Simulation summary

At the HISS level, V_N + O near the Al$_2$O$_3$/GaN(0001) interface (4.1 Å from the Al$_2$O$_3$/Ga-face GaN(0001) interface (interface 1), on the GaN side) (remark: one site in one model; not checked against measurements) shows a binding energy (positive if bound) relative to a free O atom (charge +1 before and after) of 8.16 eV, a binding energy (positive if bound) relative to a free O atom (Fermi level at the VBM of GaN) of 6.37 eV, a binding energy (positive if bound) relative to a free O atom (Fermi level at mid-gap of GaN) of 8.16 eV and a binding energy (positive if bound) relative to a free O atom (Fermi level at the CBM of GaN) of 7.08 eV.